DFT results

When the reaction MoOCl3* + H2 → MoHCl3(OH)* on amorphous MoO3 with 4.1 OH per nm² (a model of molybdenum's native oxide), carrying the product of MoOCl4 → MoOCl3* + Cl* (1.46 nm² surface unit cell) is calculated with optB88-vdW//r2SCAN+rVV10 (remark: not checked against measurements; one patch of a glass that a learned potential made; the precursor's own reaction is doubtful), the ΔE‡ (from the adsorbed state) is 2.27 eV, the saddle-point energy relative to the isolated reactants is 2.24 eV and the reaction energy from the separated reactants to the adsorbed products is 1.15 eV.
When the reaction O-H* + RuCpEt(CO)2 → O-Ru(C5H5)(CO)2* + C2H6 (RuCpEt(CO)2 = dicarbonyl(cyclopentadienyl)(ethyl)ruthenium) at a full inhibitor layer of bis(dimethylamino)dimethylsilane (bound by SiMe2(NMe2)2 + H* → SiC4H12N* + C2H7N; 2.1 per nm²) on a-SiO$_{2}$ slab with 4.1 surface OH per nm² (1.45 nm² surface unit cell) is calculated with rev-vdW-DF2//r2SCAN+rVV10 (remark: not checked against measurements; a structure isn't fully relaxed; from a constrained structure, not a true saddle; one patch of a glass that a learned potential made; the slab has a lower form), the saddle-point energy relative to the isolated reactants is 3.05 eV, the ΔE‡ (from the adsorbed state) is 3.77 eV and the change in transition-state energy due to the inhibitor (inhibited − uninhibited, most favorable site on each) is 2.91 eV.
When the reaction Ru(tmm)(CO)3 → Ru(tmm)(CO)2* + CO (Ru(tmm)(CO)3 = tricarbonyl(trimethylenemethane)ruthenium) on bare noncrystalline HfO$_{2}$ (1.19 nm² surface unit cell, gas-phase pressure of 10 Pa) is calculated with transition-state theory on optB88-vdW//r2SCAN+rVV10 (remark: not checked against measurements; one patch of a glass that a learned potential made), the Arrhenius activation energy for desorption of the gaseous product at 250 °C is 0.23 eV and the common logarithm of k$_{des}$ in s⁻¹ for the volatile product at 250 °C is 12.8.
When the reaction HfCl4 → HfCl3* + Cl* at a full inhibitor layer of aniline (bound by aniline → C6H6N* + ½ H2; 3.7 per nm²) on bare Cu(110) (1.08 nm² cell, gas at 10 Pa) is calculated with transition-state theory on r2SCAN+rVV10 (remark: not checked against measurements; from a constrained structure, not a true saddle; the inhibitors move aside, over an unknown barrier; the product can fall back, so it assumes a further step that takes 1 s; with estimated vibrations), the log10(r$_{net}$ / s⁻¹) per site at 150 °C, competing reactions neglected is -6.2, the log10(r$_{net}$ / s⁻¹) per site at 250 °C, competing reactions neglected is -7.4 and the log10(r$_{net}$ / s⁻¹) per site at 350 °C, competing reactions neglected is -8.2.
When the reaction MoCl5 → MoCl4* + Cl* on CoSi$_{2}$(111) terminating in a Si-Co-Si sandwich layer, without adsorbates (1.10 nm² surface unit cell) is calculated with r2SCAN+rVV10 (remark: this method missed its lab check on barriers), the saddle-point energy relative to the isolated reactants is -3.26 eV.
When the reaction Hf(NMe2)4 → C8H23HfN4* + H* (by C-H scission; Hf(NMe2)4 = tetrakis(dimethylamido)hafnium) at a full inhibitor layer of aniline (bound by aniline → C6H6N* + H*; 2.7 per nm²), less one molecule per cell, on pristine NiSi(010) in the Pnma setting, where b is the smallest lattice parameter (1.13 nm² surface unit cell) is calculated with optB88-vdW//r2SCAN+rVV10 (remark: not checked against measurements; an unconfirmed saddle; the slab has a lower form), the saddle-point energy relative to the isolated reactants is 0.11 eV, the ΔE‡ (from the adsorbed state) is 1.46 eV and the change in transition-state energy due to the inhibitor (inhibited − uninhibited, most favorable site on each) is 1.68 eV.
We ran r2SCAN+rVV10 on the reaction [C4H8O]H* + MoCl5 → [C4H8O]MoCl4* + HCl at a full inhibitor layer of butanal (bound by butanal + H* → C4H9O*; 3.0 per nm²), less one molecule per cell, on hydroxylated monoclinic ZrO2(-111), with 4.5 bridging OH per nm² (1.33 nm² cell) (remark: other bonds change too) and found that its Bader atomic charge of the H atom taking part in the reaction, at the transition state is 0.61 e, its Bader atomic charge of the O atom taking part in the reaction, at the transition state is -1.08 e, its Bader atomic charge of the Mo atom taking part in the reaction, at the transition state is 2.17 e and its Bader atomic charge of the Cl atom taking part in the reaction, at the transition state is -0.71 e.
When the reaction C4H9S* → C4H8 + SH* at a full inhibitor layer of butanethiol (bound by BuSH + OH* → C4H9S* + H2O; 5.5 per nm²) on (0001)-oriented wurtzite ZnO with a hydroxyl-terminated surface carrying 5.6 bridged OH groups/nm² (1.44 nm² surface unit cell) is calculated with transition-state theory on r2SCAN+rVV10 (remark: this method missed its lab check on layers' densities and losses; the polar slab has an unscreened field), the common logarithm of k$_{des}$ in s⁻¹ for the volatile product at 250 °C is 12.9.
We ran rev-vdW-DF2//r2SCAN+rVV10 on the reaction Mo(C6H6)* + H2 → MoH(C6H6)* + H* (with that H on an atom that held the fragment) on amorphous TiO$_{2}$ (4.1 OH/nm²) after the reaction Mo(C$_{6}$H$_{6}$)$_{2}$ → Mo(C$_{6}$H$_{6}$)* + C$_{6}$H$_{6}$ (1.46 nm² surface unit cell) (remark: not checked against measurements; one patch of a glass that a learned potential made; the precursor's own reaction is doubtful; the reference surface relaxed to a lower form) and found that its reaction energy from the separated reactants to the adsorbed products is 0.50 eV.
We ran transition-state theory on r2SCAN+rVV10 on the reaction [C4H9S]* + LaCp3 → C5H5* + [C4H9S]La(C5H5)2 (LaCp3 = tris(cyclopentadienyl)lanthanum) at a full inhibitor layer of butanethiol (bound by BuSH → C4H9S* + ½ H2; 6.1 per nm²), less one molecule per cell, on bare W(110) (1.48 nm² cell, gas at 10 Pa) (remark: not checked against measurements; from a constrained structure, not a true saddle; the final products' energy is unknown; the reference layer relaxed to a lower form; with estimated vibrations) and found that its log10(r$_{net}$ / s⁻¹) per site at 150 °C, competing reactions neglected is -45.7, its log10(r$_{net}$ / s⁻¹) per site at 250 °C, competing reactions neglected is -37.5 and its log10(r$_{net}$ / s⁻¹) per site at 350 °C, competing reactions neglected is -31.9.
We ran transition-state theory on rev-vdW-DF2//r2SCAN+rVV10 on the reaction CCTBA → C12H9Co2O6* + H* (by C-H scission; CCTBA = dicobalt hexacarbonyl tert-butylacetylene) at a full inhibitor layer of (dimethylamino)trimethylsilane (bound by SiMe3(NMe2) → SiC5H14N* + ½ H2; 1.9 per nm²), less one molecule per cell, on bare Ru(0001) surface (1.57 nm² surface unit cell, gas-phase pressure of 10 Pa) (remark: not checked against measurements; an unconfirmed saddle; with estimated vibrations) and found that its log10(r$_{net}$ / s⁻¹) per site at 150 °C, competing reactions neglected is 4.1, its log10(r$_{net}$ / s⁻¹) per site at 250 °C, competing reactions neglected is 4.1 and its log10(r$_{net}$ / s⁻¹) per site at 350 °C, competing reactions neglected is 4.0.
We ran r2SCAN+rVV10 on the reaction Mo(PhEt)(PhEt·H)* + H2 → Mo(PhEt·H)(H2)* + PhEt (with the co-reactant's H-H bond parted) on β-Si3N4(0001) with 6.0 OH and 6.0 NH per nm², carrying the product of O-H* + Mo(PhEt)2 → O-Mo(PhEt)(PhEt·H)* (1.50 nm² cell) (remark: not checked against measurements; a lower path may exist; from a constrained structure, not a true saddle; the products lie above the transition state; the reference surface relaxed to a lower form; the slab has a lower form; the surface rearranged as it relaxed) and found that its ΔE‡ (from the adsorbed state) is 1.18 eV and its saddle-point energy relative to the isolated reactants is 1.11 eV.